Formula; Symmetry; System; Method; Remark; Result
SnPt3S5Te3; P1; Se atom occupying a Te lattice site (site 3 of 3), substituted fraction x = 1/6; rVV10; -; "lattice constant a 3.821 Å; lattice constant b 6.564 Å; lattice constant c 11.51 Å; mean distance from the doped site to its 3 nearest neighbours 2.602 Å; change in volume per atom -1.565 %"
Sr-Pd compound SrPd12; Immm; Ag atom occupying a Pd lattice site (site 2 of 3), substituted fraction x = 1/24; DFT-r2SCAN; -; "lattice constant a 5.234 Å; lattice constant b 9.108 Å; lattice constant c 9.129 Å; mean distance from the doped site to its 14 nearest neighbours 2.972 Å; change in volume per atom 0.510 %"
Co-Cu compound CoCu2; I4/mmm; -; DFT-PBEsol; -; "lattice constant a 2.452 Å; lattice constant c 11.02 Å; density 9.329 g/cm³; mean distance to the nearest neighbour 2.452 Å; shortest distance between two atoms 2.452 Å"
scandium oxide Sc3O; R-3c; La atom occupying a Sc lattice site, substituted fraction x = 1/24; DFT-r2SCAN; -; "lattice constant a 5.658 Å; lattice constant c 15.59 Å; mean distance from the doped site to its 2 nearest neighbours 2.519 Å; change in volume per atom 2.087 %"
LaFBrI; R3m; -; r2SCAN+D3(BJ); -; "lattice constant a 4.250 Å; lattice constant c 22.42 Å"
Al8PAs5Sb2; Cm; -; DFT-r2SCAN; -; "lattice constant a 7.071 Å; lattice constant b 4.082 Å; lattice constant c 26.84 Å"
RbICl6; C2/m; F atom occupying a Cl lattice site (site 1 of 2), substituted fraction x = 1/24; DFT-PBEsol; doubtful: the cells may differ in a second way, such as a distortion that only some of them made, so their differences needn't come from the stated change; "lattice constant a 9.542 Å; lattice constant b 8.528 Å; lattice constant c 7.864 Å; change in volume per atom 2.800 %"
sudovikovite (platinum diselenide); -; Mg atom occupying a Pt lattice site, substituted fraction x = 1/9; r2SCAN+D3(BJ); -; "lattice constant a 3.745 Å; lattice constant c 5.213 Å; mean distance from the doped site to its 6 nearest neighbours 2.621 Å; change in volume per atom -0.112 %"
Mg6Ir2Rh; -; (0001) film, about 8 Å thick (on the ordered crystal's own axes); DFT-PBEsol; -; "lattice constant a 4.480 Å; mean distance to the nearest neighbour 2.636 Å; height between the outermost atoms 7.073 Å"
Li2ZnSnS4; Pc; -; DFT-r2SCAN; -; "lattice constant a 6.393 Å; lattice constant b 6.732 Å; lattice constant c 10.21 Å"
PdNiSn; P21/m; -; DFT-r2SCAN; -; "lattice constant a 3.925 Å; lattice constant b 3.784 Å; lattice constant c 6.387 Å; density 10.06 g/cm³; mean distance to the nearest neighbour 2.605 Å; mean distance from Sn to its 9 nearest neighbours 2.665 Å"
Hf3ZrSe6Te2; Cm; -; r2SCAN+D3(BJ); -; "lattice constant a 14.40 Å; lattice constant b 3.814 Å; lattice constant c 13.21 Å; density 6.969 g/cm³; mean distance to the nearest neighbour 2.693 Å; β of the conventional cell 117.1 °"